Calculated properties

crystal, space group, case, theory, "adsorption energy of H2O by a learned potential, on a structure that it relaxed and DFT didn't [eV]", "adsorption energy of NH3 by a learned potential, on a structure that it relaxed and DFT didn't [eV]", "adsorption energy of H2O less that of NH3 by a learned potential, on a structure that it relaxed and DFT didn't [eV]"
BaAg4As2(10-14) slab, "R-3m, rhombohedral", slab: large, "learned potential, on a structure that it relaxed and DFT didn't", -0.78, -0.78, -0.008
Ce2Co3Ru(11-20) slab, "R-3m, rhombohedral", slab: large, "learned potential, on a structure that it relaxed and DFT didn't", -0.93, -0.90, -0.025